Simulation summary

| Crystal | Case | Theory | Remark | ¹¹⁵In NMR quadrupolar coupling parameter C_Q [MHz] | Quadrupolar asymmetry |
|---|---|---|---|---|---|
| InGaZnO₄ quenched into the amorphous state at 3 K ps⁻¹ | In atom (bonded to 6 O; 3.93 Å from the defect) at an O vacancy holding one H (charge +1; as H on metal; the missing O was bonded to 1 Ga and 2 Zn; nearest metals Ga at 1.5 Å, Zn at 2.0 Å, Zn at 2.6 Å, Ga at 2.9 Å and Ga at 2.9 Å) | DFT-r2SCAN | such values missed their lab check, which had only other elements; a learned potential made the glass; includes a lasting rearrangement of the glass | 193 | 0.81 |